DFT results

(11-20) CdLi4P2 surface (R-3m, no. 166), 6.6 Å thick film
functional: PBE+D3(BJ)
remark: doubtful: it includes the strain energy of another functional's geometry
surface energy: 0.73 J/m²